First-principles data

Calculations on the (N_O + N_O) complex in rutile SnO₂ [P4₂/mnm] (charge +1, spin 1/2, about C1 symmetry, nucleus: Sn with 5 O at 2.05 to 2.10 Å and 1 N at 2.17 Å, 2.95 Å from the atom with the most spin) with PBEsol on HSE06 geometries (remark: this charge is never the stable one) yield a ∫(ρ↑ − ρ↓) dV over the atom's Voronoi cell of 0.016 electrons.
Calculations on a Ni_Y center in cubic Y₂O₃ (charge 0, spin 1/2, on the Y site with 6 O at a mean 2.28 Å, about Ci symmetry, nucleus: Y with 6 O at 2.24 to 2.34 Å, 3.4 Å from the atom with the most spin, mean of 2 alike) with PBEsol on HSE06 geometries yield a ∫(ρ↑ − ρ↓) dV over the atom's Voronoi cell of 0.001 electrons.
With DD-PBE0 on HSE06 geometries, we obtain for the (N_O + Ta_Zr) complex in monoclinic ZrO₂ [P2₁/c] (charge +1, spin 1/2, on the O site with 3 Zr at a mean 2.09 Å, about C1 symmetry, nucleus: Zr with 6 O at 2.06 to 2.25 Å and 1 N at 2.18 Å, 2.18 Å from the atom with the most spin) (remark: this charge is never the stable one) a ∫(ρ↑ − ρ↓) dV over the atom's Voronoi cell of 0.002 electrons.
With r2SCAN on HSE06 geometries, we obtain for Hf on Al's site next to a vacancy of Al in wurtzite AlN [P63mc] (charge -1, spin 1/2, about C1 symmetry, nucleus: Al with 4 N at 1.87 to 1.89 Å, 1.87 Å from the atom with the most spin) a ∫(ρ↑ − ρ↓) dV over the atom's Voronoi cell of -0.001 electrons.